CrBaS$_2$ [P4/nmm, no. 129], UUDD spin arrangement by r²SCAN => net spin moment 0.00 μ_B/atom
PdFe$_2$B$_2$ [P4/mbm, no. 127] by HISS => net spin moment 1.17 μ_B/atom
CrZrSb [Pnma, no. 62], under uniaxial strain of +0.8% in the [010] direction by HSE06 => net spin moment 0.00 μ_B/atom
CoNiCl6 [R3m] by rev-vdW-DF2 => net spin moment 0.12 μ_B/atom
NiPd$_2$Fe [P2/m, no. 10], pressure: 8 GPa by revTPSS => net spin moment 1.10 μ_B/atom
Pd$_5$Mn [Cmmm, no. 65] by LDA => net spin moment 0.77 μ_B/atom
Bi$_2$FeSr$_3$O$_9$ [P$\bar{3}$m1, no. 164] by r²SCAN => net spin moment 0.30 μ_B/atom
Ni$_4$Pt$_3$Si [P4/mmm, no. 123], pressure: 9 GPa by PBEsol => net spin moment 0.20 μ_B/atom
CoTiSr$_4$O$_8$ [Cmmm, no. 65], pressure: 4 GPa by r²SCAN => net spin moment 0.07 μ_B/atom
CrBaF$_6$ [Fm$\bar{3}$m, no. 225], fixed SrCrF$_6$ cell by PBEsol => net spin moment 0.25 μ_B/atom
Al$_2$Co$_3$Cu [P4/mmm, no. 123] by r²SCAN (remark: doubtful: it relaxed to a cell whose proportions differ from the given one's by over 8%) => net spin moment 0.51 μ_B/atom
ZrTi$_5$CrN$_7$ [R3m, no. 160] by AM05 => net spin moment 0.15 μ_B/atom
EuCo4Sb3 [P4/mmm] by PBEsol+SOC => net spin moment 0.90 μ_B/atom
FeBe$_5$ [F$\bar{4}$3m, no. 216], ferromagnetically ordered by N12-SX => net spin moment 0.30 μ_B/atom
PrRhNiSnSb [P4/nmm] by PBEsol+SOC => net spin moment 0.45 μ_B/atom
CoMnSe$_2$ [P$\bar{4}$m2, no. 115] by rVV10 (remark: doubtful) => net spin moment 0.36 μ_B/atom